DFT results

tetragonal NbGeAs in P4/nmm was studied in r2SCAN, where its mass density equals 7.82 g/cc, its decomposition energy (negative if stable) equals 22 meV per atom, its E_coh equals 4.90 eV per atom and its density of states at the Fermi energy equals 0.31 per eV per atom.
Within r²SCAN+rVV10, cubic cesium hexachloropalladate(IV) in Fm3̄m is found to have a mass density of 3.75 g/cc, a decomposition energy (negative if stable) of -76 meV per atom and an E_coh of 3.07 eV per atom.
rhombohedral SnAs₂Te₄ in R3̄m was studied in r2SCAN, where its mass density equals 6.13 g/cc and its E_coh equals 2.62 eV per atom.
Within r2SCAN, Si6XeO12 in R-3 is found to have a mass density of 2.51 g/cc, a decomposition energy (negative if stable) of 9 meV per atom and an E_coh of 6.12 eV per atom.